Computed values

Within r2SCAN with HSE06's shift, NbSiOx glass (Nb:Si = 68:32) (remark: a learned potential made the glass) is found to have a computed Tauc gap of 4.38 eV and a refractive index at 633 nm of 1.935.
Within r2SCAN with HSE06's shift, amorphous Ta53Si47 oxide (remark: a learned potential made the glass) is found to have a computed Tauc gap of 5.07 eV and a refractive index at 633 nm of 1.779.
Within r2SCAN with HSE06's shift, LaSiHfAlOx glass (La:Si:Hf:Al = 60:17:14:9) (remark: a learned potential made the glass) is found to have a computed Tauc gap of 5.52 eV and a refractive index at 633 nm of 1.954.
Hf-Al-O-N glass (cation ratio Hf:Al = 79:21, N/(N+O) = 0.07) was studied in r2SCAN with HSE06's shift (remark: a learned potential made the glass), where its computed Tauc gap equals 4.50 eV and its refractive index at 633 nm equals 2.077.
LaZrOx glass (La:Zr = 58:42) was studied in r2SCAN with HSE06's shift (remark: a learned potential made the glass), where its computed Tauc gap equals 5.22 eV and its refractive index at 633 nm equals 2.096.
Within r2SCAN with HSE06's shift, AlBaZrSiOx glass (Al:Ba:Zr:Si = 39:25:20:16) (remark: a learned potential made the glass) is found to have a computed Tauc gap of 5.59 eV and a refractive index at 633 nm of 1.764.
silicon zirconium oxide glass (Si0.9Zr0.1O2) was studied in r2SCAN with HSE06's shift (remark: a learned potential made the glass), where its computed Tauc gap equals 5.88 eV and its refractive index at 633 nm equals 1.516.
Within r2SCAN with HSE06's shift, Ge–As–S glass (34 at.% Ge, 23 at.% As and 43 at.% S) (remark: a learned potential made the glass; this method failed a lab check: Tauc gap, between like materials) is found to have a computed Tauc gap of 1.18 eV.
Within r2SCAN with HSE06's shift, Ge–As–Se glass (31 at.% Ge, 35 at.% As and 34 at.% Se) (remark: a learned potential made the glass; this method failed a lab check: Tauc gap, between like materials) is found to have a computed Tauc gap of 0.846 eV.
Within r2SCAN with HSE06's shift, HfAlLaOx glass (Hf:Al:La = 61:31:8) (remark: a learned potential made the glass) is found to have a computed Tauc gap of 5.67 eV and a refractive index at 633 nm of 1.975.
Within r2SCAN with HSE06's shift, amorphous Al62Zn20Si18 oxide (remark: a learned potential made the glass) is found to have a computed Tauc gap of 4.83 eV and a refractive index at 633 nm of 1.677.
HfTaOx glass (Hf:Ta = 54:46) was studied in r2SCAN with HSE06's shift (remark: a learned potential made the glass), where its computed Tauc gap equals 4.80 eV and its refractive index at 633 nm equals 2.135.
Within r2SCAN with HSE06's shift, Al-Sr-Si-O-N glass (cation ratio Al:Sr:Si = 72:17:11, N/(N+O) = 0.45) (remark: a learned potential made the glass) is found to have a computed Tauc gap of 4.14 eV and a refractive index at 633 nm of 1.859.
amorphous Si63Al17Ca10Ge10 oxide was studied in r2SCAN with HSE06's shift (remark: a learned potential made the glass), where its computed Tauc gap equals 6.20 eV and its refractive index at 633 nm equals 1.526.
ZrYOx glass (Zr:Y = 93:7) was studied in r2SCAN with HSE06's shift (remark: a learned potential made the glass), where its computed Tauc gap equals 5.10 eV and its refractive index at 633 nm equals 2.194.
Ge–Te–Se glass (33 at.% Ge, 50 at.% Te and 17 at.% Se) was studied in r2SCAN with HSE06's shift (remark: a learned potential made the glass; this method failed a lab check: Tauc gap, between like materials), where its computed Tauc gap equals 0.693 eV.